Computed values

Calculations on ZrNi2Ge2 (space group I4/mmm, tetragonal) with AM05 yield a volume per atom of 14.5 Å³/atom.